corundum (alumina), Hf–vacancy defect pair (Hf_Al–v_Al), charge +1, spin 3/2, about C1 symmetry, nucleus: O with 3 Al at 1.89 to 1.95 Å, 3.23 Å from the atom with the most spin; HSE06 (remark: the ground state is unsure); principal ¹⁷O hyperfine value (smallest in size): 23.4 MHz; principal ¹⁷O hyperfine value (middle in size): 24.3 MHz; principal ¹⁷O hyperfine value (largest in size): -98.8 MHz; core-polarization part of the isotropic ¹⁷O hyperfine coupling: 34.6 MHz
ordered Hf0.5Zr0.5O2 [#7], Al–W defect pair (Al_Zr–W_Hf), polar orthorhombic phase, Hf and Zr in alternate (001) planes, charge 0, spin 1/2, about C1 symmetry, nucleus: O with 1 W at 1.91 Å, 1 Hf at 2.23 Å and 1 Zr at 2.23 Å, 1.91 Å from the atom with the most spin; HSE06; principal ¹⁷O hyperfine value (smallest in size): 5.05 MHz; principal ¹⁷O hyperfine value (middle in size): 9.39 MHz; principal ¹⁷O hyperfine value (largest in size): -10.4 MHz; core-polarization part of the isotropic ¹⁷O hyperfine coupling: 1.55 MHz
baddeleyite (zirconia), C–Cl defect pair (C_O–Cl_O), charge -2, spin 1/2, on the O site with 4 Zr at a mean 2.21 Å and the O site with 3 Zr at a mean 2.09 Å, about C1 symmetry, nucleus: O with 4 Zr at 2.15 to 2.28 Å, 3.75 Å from the atom with the most spin; HSE06; principal ¹⁷O hyperfine value (smallest in size): 1.66 MHz; principal ¹⁷O hyperfine value (middle in size): 1.84 MHz; principal ¹⁷O hyperfine value (largest in size): -5.56 MHz; core-polarization part of the isotropic ¹⁷O hyperfine coupling: 1.54 MHz
m-hafnium oxide, Si–Ta defect pair (Si_Hf–Ta_Hf), charge 0, spin 1/2, about C1 symmetry, nucleus: O with 1 Ta at 2.04 Å and 2 Hf at 2.10 to 2.14 Å, 2.77 Å from the atom with the most spin; HSE06; principal ¹⁷O hyperfine value (smallest in size): -37.8 MHz; principal ¹⁷O hyperfine value (middle in size): -38.0 MHz; principal ¹⁷O hyperfine value (largest in size): -48.2 MHz; core-polarization part of the isotropic ¹⁷O hyperfine coupling: 1.90 MHz
beta-Ga2O3 [C2/m], Fe on Ga's site next to interstitial Li, charge +1, spin 5/2, on the Ga site with 6 O at a mean 2.00 Å, about C1 symmetry, nucleus: O with 3 Ga at 1.86 to 2.11 Å and 1 Fe at 2.05 Å, 2.05 Å from the atom with the most spin; HSE06; principal ¹⁷O hyperfine value (smallest in size): -7.06 MHz; principal ¹⁷O hyperfine value (middle in size): -7.34 MHz; principal ¹⁷O hyperfine value (largest in size): -15.9 MHz; core-polarization part of the isotropic ¹⁷O hyperfine coupling: 2.35 MHz